Crystal	Symmetry	System	Method	Share of Pb p at the bottom of a free layer's empty states [%]
Pb2Mn3O8	R-3m	orbitals: Mn O Pb	r2SCAN+U+rVV10	9